A neutral In vacancy in CuInTe2 in I-42d (In-rich) was studied in r2SCAN+rVV10 (remark: ends as Cu on In's site, 4.4 Å from a vacancy of Cu), where its defect formation enthalpy ΔH_f equals 1.37 eV.